First-principles data

[DFT (r2SCAN)] FeNiSi in Pnma: total magnetic moment per atom = 0.00 μB/atom
[r2SCAN+U] tetragonal InMnYO5 in P4/nmm (remark: the magnetic order is undecided): total magnetic moment per atom = 0.00 μB/atom
[DFT (r2SCAN)] monoclinic Pd4Nb3C3 in P2_1/m: total magnetic moment per atom = 0.00 μB/atom
[r2SCANh] orthorhombic TiPtO4 in Cmmm: total magnetic moment per atom = 0.00 μB/atom
[r2SCAN+rVV10] trigonal WMnSiS6 in P3m1: total magnetic moment per atom = 0.00 μB/atom
[DFT (r2SCAN)] MgNiAl5 in P4mm: total magnetic moment per atom = 0.00 μB/atom
[r2SCAN+U+rVV10] monoclinic ordered Cs0.5Li0.5CoSi2O5F in C2/m (remark: the magnetic order is undecided): total magnetic moment per atom = 0.30 μB/atom
[DFT (r2SCAN)] orthorhombic Ni5CaN4 in Pmm2: total magnetic moment per atom = 0.14 μB/atom